When NbV₂Ru in P4/mmm is calculated with DFT-r2SCAN, the ρλ figure of merit along the worst transport axis is 10.0 ×10⁻¹⁶ Ω m². When CrMnP₂ in Pmc2₁ is calculated with DFT-r2SCAN, the ρλ figure of merit along the worst transport axis is 26.4 ×10⁻¹⁶ Ω m². When Ti4WRu5 in P4/mmm is calculated with DFT-r2SCAN, the ρλ figure of merit along the worst transport axis is 36.0 ×10⁻¹⁶ Ω m². When Ti₄RhIr in C2/m is calculated with DFT-r2SCAN, the ρλ figure of merit along the worst transport axis is 22.4 ×10⁻¹⁶ Ω m². We ran DFT-r2SCAN on Cs₂In₇Bi in P4̄m2 and found that its ρλ figure of merit along the worst transport axis is 141 ×10⁻¹⁶ Ω m². We ran DFT-r2SCAN on Ba2Au4Ge5 in Fmmm and found that its ρλ figure of merit along the worst transport axis is 30.0 ×10⁻¹⁶ Ω m². We ran DFT-r2SCAN on Zr₄Ir₃Pt in Pm and found that its ρλ figure of merit along the worst transport axis is 19.6 ×10⁻¹⁶ Ω m². We ran DFT-r2SCAN on Cr2IrC in R3m and found that its ρλ figure of merit along the worst transport axis is 18.1 ×10⁻¹⁶ Ω m².